TaScP₂ [R3̄m] by DFT-PBEsol (remark: without LO-TO splitting) → highest zone-center phonon 375 cm⁻¹
Heusler Co₂MnGe, -0.8% uniaxial strain along [111] by MACE-MPA-0 (machine-learned potential) (remark: without LO-TO splitting) → highest zone-center phonon 238 cm⁻¹
Ta3Nb4 [I4/mmm], -0.75% biaxial strain in the (110) plane by PET-OMat-S (machine-learned potential) (remark: without LO-TO splitting) → highest zone-center phonon 195 cm⁻¹
Ga₂AgCuS₂Se₂ [P1] by DFT-r2SCAN (remark: without LO-TO splitting) → highest zone-center phonon 342 cm⁻¹